In₅AgS₈ (F4̄3m) / r2SCAN / ρ 4.84 g/cc / formation energy with respect to competing phases -13 meV atom⁻¹ / cohesion energy 3.46 eV/atom; vs measured: Ag0.5In2.5S4 (alloy, spinel, Fd-3m): density = 4.92 g/cm³ (X-ray density)
GdPaPt2 (P21/m) / r2SCAN / magnetization M 0.00 μB per atom
CrLiTe₂ (Pnnm) / r2SCAN / enthalpy of formation -0.66 eV/atom
CeCs₂I₆ (Fm3̄m) / PBEsol / f-electron excitation energy to the unoccupied bands in the Hubbard-I approximation 1.0 eV
NbTaAg₂O₆ (P2₁/c) / HSE06 / calculated smallest direct gap 2.94 eV
Sr2FeRuO6 (C2/m) / r2SCAN / V/N 12.3 A^3/atom
VCrLiF₆ (P3̄1c) / PBE / V/N 11.2 A^3/atom
YBeNS (P63mc) / r²SCAN+rVV10 / V/N 15.2 A^3/atom
CrS (Cmcm) / r2SCAN / ρ 4.34 g/cc / formation energy with respect to competing phases 34 meV atom⁻¹ / cohesion energy 4.08 eV/atom / electronic density of states at the Fermi level N(E_F) 0.43 per eV per atom; vs measured: CrS (monoclinic, C2/c): density = 4.09 g/cm³ (theoretical density); CrS (phase not stated): cohesive energy = 824 kJ/mol (heats of formation)
Pb₂Ag₅O₆ (C2/m) / PBEsol / enthalpy of formation -0.39 eV/atom
ThOF₂ (C2/m) / r2SCAN / enthalpy of formation -4.30 eV/atom; vs measured: ThOF2 (phase not stated): formation enthalpy = -1665.2 kJ/mol (298 K)
Cu₃Li₅S₄ (P4̄3m) / r2SCAN / magnetization M 0.00 μB per atom
CsTlFe2Se4 (Cm) / HSE06 / calculated E_g 1.97 eV
NbRuO₄ (I4₁md) / r2SCAN / largest atom-resolved magnetic moment 0.59 μB / J_s 0.17 T / magnitude of the spin polarization at the Fermi level 100 % / energy of the lowest non-ferromagnetic order relative to the ferromagnetic state 4 meV per magnetic atom
ReMoSc (Imma) / r2SCAN / V/N 17.6 A^3/atom
BiPbRh₃Ba (P6̄m2) / r2SCAN / magnetization M 0.00 μB per atom